Computed values

1. CsNaZn2P2 (P4mm): DFT (r2SCAN) electron effective mass 0.17 mₑ
2. BaPbBO3Br (P3), +2.4% biaxial strain in the (0001) plane: DFT-PBEsol low-frequency dielectric constant 10.1